Computed values

Rh on Rh(100), at 750 K and 10 ML/s by PBE barriers and bonds in kinetic Monte Carlo → log₁₀(N_isl/cm⁻²) 12.48, uncoated seed fraction at a nominal thickness of 1 ML 7.59 %
Pd deposited on −2%-strained Pd(100) at 450 K and 0.1 ML/s by PBE barriers and bonds in kinetic Monte Carlo → log₁₀(N_isl/cm⁻²) 12.24, uncoated seed fraction at a nominal thickness of 1 ML 7.15 %